First-principles data

formula & space group & case & theory & remark & result \\
\hline
boron carbide & Cm, No. 8 & Ge(C) center, on the 2a site with 6 B neighbours at a mean 1.74 Å & DD-RSH-CAM & - & distance from the Ge atom to its nearest neighbour, B (charge 0) 1.85 Å; displacement of the Ge atom from the lattice site (charge 0) 0.22 Å; distance from the Ge atom to its nearest neighbour, B (charge -2) 1.90 Å; displacement of the Ge atom from the lattice site (charge -2) 0.33 Å \\
an isolated pair of neutral Kr and Ta atoms & - & lowest electronic state found, head-on collision, by centre-of-mass energy & scalar-relativistic Hartree-Fock & not checked against measurements; lacks spin-orbit coupling, which matters here & distance of closest approach (at 1 eV) 2.537 Å; distance of closest approach (at 3 eV) 2.175 Å; distance of closest approach (at 10 eV) 1.833 Å; distance of closest approach (at 30 eV) 1.525 Å; distance of closest approach (at 100 eV) 1.202 Å \\
dissociation of SbF2Cl⁻ into SbF2⁻ and Cl in the gas phase & - & - & ωB97M-V//ωB97X-D3(BJ) & not checked against measurements & dissociation energy at 0 K 3.63 eV \\
bare wurtzite ZnO(10-10) & - & recoil ejection of O from the surface, kick along the outward normal to the O atom, which has 3 O-Zn bonds to the surface and is outermost, 1.34 nm² cell at 0 K & r2SCAN molecular dynamics & not checked against measurements & outward kinetic energy left to the O once it has escaped (estimated after a recoil of 7.07 eV) 0.23 eV; outward kinetic energy left to the O once it has escaped (estimated after a recoil of 9.05 eV) 2.40 eV \\
organosilicate glass (SiCOH) with 25% of its bridges as Si-CH2-Si (Si32C16O48H32 model) & - & reaction Si-C + H2O → Si-OH + H-C of one molecule with one Si-C bond, at one 1.87 Å bond picked as typical, with the attacked Si bonded to 2 O and 2 C, and the leaving C to 2 H and 2 Si at angles of 108°, 108° and 120° to the bond, before the molecule comes & r2SCAN+rVV10 & the glass is a bond-switching model & Bader charge of the attacked Si 3.03 e; Bader charge of the leaving C -1.44 e \\
gas-phase dissociation SiH3(vinyl) → SiH3 + C2H3 & - & - & r2SCAN-D4//ωB97X-D3(BJ) & not checked against measurements & bond dissociation energy at 0 K 3.75 eV \\
H interstitial near the amorphous SiO2/amorphous InGaZnO4 interface & - & 4.0 Å into the amorphous InGaZnO4 from interface 2, bonded to 1 O at charge +1, bonded to 1 Ga at charge -1 & HSE & one site in one model; one charge is only metastable; its depth differs with its charge; this method missed its lab check & transition level above valence band of amorphous InGaZnO4 (+1/0) 5.87 eV; transition level below conduction band of amorphous InGaZnO4 (+1/0) -3.24 eV; transition level above valence band of amorphous SiO2 (+1/0) 7.04 eV; transition level below conduction band of amorphous SiO2 (+1/0) 0.43 eV; transition level above valence band of amorphous InGaZnO4 (+1/-1) 3.72 eV; transition level below conduction band of amorphous InGaZnO4 (+1/-1) -1.10 eV \\
hydroxylated m-HfO2(-111) surface (OH coverage: 2.3 nm⁻² terminal, 2.3 nm⁻² bridging) & - & band of the scissor of CH2 bonded to C and Zn (one mode per cell) at the reacting site after the step O-H* + ZnEt2 → O-ZnEt* + C2H6, 1.3 nm² cell & r2SCAN+rVV10 & not checked against measurements; the product may have lower forms & infrared intensity (per cell, field normal to the surface) 1.5 km/mol \\
hexagonal lanthanum oxide & P-3m1, No. 164 & Y(La) center, net spin 0 μB at charge 0 and 1 μB at charge -1 & HISS & the host also self-traps holes; such values missed their lab check & emission width at 0 K (hole capture at charge -1) 0.48 eV \\
the reaction RhF4* → RhF3* + F* on Si-terminated MnP-type RhSi(011) (axes b < a < c) & - & - & r2SCAN+rVV10//rev-vdW-DF2 & this method puts whole depositions too far uphill & reaction energy (each species adsorbed separately) -1.02 eV \\
CH3O* adlayer on ε-TaN(10-11) (N termination) & - & 1.12 nm² cell & RPBE//rev-vdW-DF2 & not checked against measurements & mean formation energy per adsorbate (8.9 per nm², against CH4(g), H2O(g) and H2(g)) 0.48 eV; mean formation energy per adsorbate (10.7 per nm², against CH4(g), H2O(g) and H2(g)) 0.85 eV \\
an isolated pair of neutral In and La atoms & - & lowest electronic state found, relative to the separate atoms & scalar-relativistic ωB97M-V & not checked against measurements & interaction energy (1.4 Å apart) 61.59 eV; interaction energy (1.5 Å apart) 43.00 eV; interaction energy (1.6 Å apart) 29.84 eV; interaction energy (1.8 Å apart) 13.91 eV; interaction energy (2 Å apart) 5.985 eV; interaction energy (2.2 Å apart) 2.118 eV \\
gaseous InBr3(PMe3) & - & name: tribromo(trimethylphosphine)indium & B2GP-PLYP-D3(BJ)//ωB97X-D3(BJ) & not checked against measurements & vertical ionization energy 9.34 eV; adiabatic ionization energy (the cation is in loosely held pieces) 8.77 eV; adiabatic electron affinity 1.44 eV; anion vertical detachment energy 2.61 eV \\
Mg at the Σ11 (113)[1-10] symmetric tilt grain boundary in fcc Ir & - & substituting on the most open Ir site, one solute atom per 0.86 nm² & r²SCAN & this method missed its lab check & segregation energy from a substitutional site in bulk Ir (negative if bound) -0.21 eV \\
amorphous In-Ga-Zn oxide (In:Ga:Zn = 1:4:1) & - & O atom (bonded to 1 In and 2 Ga; 3.15 Å from the defect) at an O vacancy (charge +2; the missing O was bonded to 1 In and 2 Ga; nearest metals Ga at 1.7 Å, Ga at 2.1 Å, In at 2.8 Å, Zn at 3.0 Å and Ga at 3.4 Å) & LAK on r2SCAN geometries & such values missed their lab check; a learned potential made the glass & quadrupole coupling C_Q of ¹⁷O 5.83 MHz \\
gas-phase reaction GaH3(NHMe2) → GaH3 + HNMe2 & - & - & CCSD(T)//PBE0-D3(BJ) & - & bond dissociation enthalpy at 298 K 109.3 kJ/mol \\
silicon-doped Hf0.5Zr0.5O2 in the polar Pca2_1 phase, Si on 6.25% of cation sites & - & (001) film at -2% biaxial strain, one quasi-random Hf15Zr15Si2O64 cell, single domain, axis 1 the long one and 3 along the polarization as counted from fluorite & LDA & not checked against measurements & piezoelectric constant d33,f of a clamped film (along its normal) -3.52 pm/V \\
wurtzite-type AlN with beryllium substituted on 16.7% and tin on 16.7% of the cation sites & - & stress-free, one quasi-random Al32Be8Sn8N48 cell, single domain & r2SCAN+rVV10 & this method missed its lab check & piezoelectric constant d33 5.5 pm/V; piezoelectric constant d31 -2.3 pm/V; piezoelectric constant d15 -2.7 pm/V; piezoelectric constant d33,f of a clamped film (along c) 4.12 pm/V \\
polar orthorhombic (Pca21) HfO2 with Ca on 3.12% of the cation sites and compensating vacancies on 1.56% of the O sites & - & (111) film at +3% biaxial strain, one quasi-random Hf31CaO63 cell, single domain, axis 1 the long one and 3 along the polarization as counted from fluorite & r2SCAN+rVV10 & not checked against measurements; functionals disagree widely & piezoelectric constant e33 -1.42 C/m² \\
amorphous Ga-Zn oxide (Ga:Zn = 1:5) & - & O atom (bonded to 4 Zn; 2.68 Å from the defect) at interstitial H (charge -1; as H on metal; nearest metals Zn at 1.6 Å, Zn at 1.8 Å, Zn at 1.9 Å, Zn at 3.3 Å and Zn at 3.4 Å) & r²SCAN & not checked against measurements; a learned potential made the glass; usually not the lowest form at this charge; without the cell's charged background, about 0.2 eV higher per unit of positive charge; with the core hole its sign may differ & initial-state O 1s binding-energy shift (relative to its element's mean in the defect-free film) -0.18 eV; initial-state O 1s binding-energy shift (relative to the same atom without the defect) -0.52 eV \\
two-atom system of uncharged Be and Se in free space & - & lowest electronic state found & scalar-relativistic r2SCAN & - & highest occupied orbital energy (0.35 Å apart) -3.17 eV; highest occupied orbital energy (0.4 Å apart) -3.62 eV; highest occupied orbital energy (0.45 Å apart) -4.68 eV; highest occupied orbital energy (0.5 Å apart) -5.61 eV; highest occupied orbital energy (0.6 Å apart) -6.18 eV; highest occupied orbital energy (0.7 Å apart) -6.14 eV \\
hexamethyldisiloxane adsorbed on hydroxylated α-Al2O3(0001), with 15.3 bridging OH per nm² & - & coverage 0.73 per nm², intact & rev-vdW-DF2//r2SCAN+rVV10 & not checked against measurements & adsorption energy (negative if bound) -0.69 eV \\
titanium disilicide & Fddd, No. 70 & Ag dissolved, rich limits set by the pure elements or spontaneous vacancies, ignoring other compounds & PBEsol on r2SCAN geometries & not checked against measurements & equilibrium activation energy of diffusion as an interstitial, from its most stable site (Ti-rich) 3.33 eV; equilibrium activation energy of diffusion as an interstitial, from its most stable site (Si-rich) 3.37 eV \\
hydroxylated rutile SnO2(110), with 4.7 terminal OH and 4.7 bridging OH per nm², after replacing 7.0 OH per nm² by Cl & - & reaction OH(surface) + 1/2 Cl2(g) → Cl(surface) + 1/2 O2(g) + 1/2 H2(g), 1.29 nm² cell & rev-vdW-DF2//r2SCAN+rVV10 & not checked against measurements; sensitive to the slab's thickness & mean reaction energy (from zero up to this coverage) 1.45 eV \\
gas-phase ion-pair formation e⁻ + SnMe3(dmae) → SnMe3⁻ + dmae⁺ (rearranged) + e⁻ & - & dmae: 2-dimethylaminoethoxo & PBE0-D3(BJ)//ωB97X-D3(BJ) & not checked against measurements & thermochemical threshold energy at 0 K 6.91 eV \\
amorphous In-Ga-Zn oxide (In:Ga:Zn = 1:1:2) & - & In atom (bonded to 5 O at 2.08 to 2.21 Å), defect-free, quenched sample 2 & HSE06 on r2SCAN geometries & such values missed their lab check, which had only other elements; a learned potential made the glass & quadrupole coupling C_Q of ¹¹⁵In -115 MHz \\
bare Ru(0001) & - & surface Ru atom (bonded to 9 Ru, and to O of the adsorbate; level with the adsorbate-free surface's top heavy atom; one of 2 alike) beside intact adsorbed benzaldehyde, coverage 0.99 per nm² & r2SCAN on r2SCAN+rVV10 geometries & - & Bader charge of Ru (ground state) 0.10 e; Bader charge of Ru (with the core hole, counting its charge) -0.18 e; range of the initial-state Ru 3d5/2 shifts over the like atoms (highest less lowest) 0.11 eV \\
IGZO & P2/m, No. 10 & F(i)-H(i) pair, with its cations ordered, net spin 2 μB at charge +2 and 1 μB at charge +1 & DD-r2SCAN & the same atoms are lower as another defect & mass-weighted displacement ΔQ between the charge states (+2/+1) 3.19 amu^½ Å; largest displacement of an atom between the charge states (+2/+1) 0.20 Å \\
the gas-phase dissociation IrCp(CO)(PH3) → IrCp(PH3) + CO & - & - & r2SCAN-D4//ωB97X-D3(BJ) & not checked against measurements & bond dissociation energy at 0 K 3.25 eV \\
zirconium carbide & Fm-3m, No. 225 & H at a vacancy trap on the Zr sublattice, H next to 5 Zr, host C displaced off the lattice sites & r²SCAN & rough, from a coarse k-mesh & relaxation volume 2.8 Å³ \\
gallium arsenide & - & Si(i) center, charge +2, no free-carrier scattering & HSE06 (partly with r2SCAN force constants) + T-matrix and Boltzmann transport & the same calculation in r2SCAN missed its lab check on dopants that give free carriers; the defect's scattering is probably a little low; from a small supercell, whose images affect the defect strongly & lattice thermal conductivity at 300 K (1e17 defects/cm³) 46.1 W/(m K); lattice thermal conductivity at 300 K (1e18 defects/cm³) 45.7 W/(m K); lattice thermal conductivity at 300 K (1e19 defects/cm³) 42.3 W/(m K); lattice thermal conductivity at 300 K (1e20 defects/cm³) 29.7 W/(m K); lattice thermal conductivity at 300 K (1e21 defects/cm³) 15.3 W/(m K) \\
Zr on Mo's site in free-standing monolayer 2H-MoSe2 & - & - & r2SCAN+rVV10 + SOC & such values missed their lab check & transition level above valence band (+1/0) -0.25 eV; transition level below conduction band (+1/0) 1.71 eV; transition level relative to the vacuum level (+1/0) -5.73 eV; transition level above valence band (0/-1) 0.52 eV; transition level below conduction band (0/-1) 0.95 eV; transition level relative to the vacuum level (0/-1) -4.96 eV \\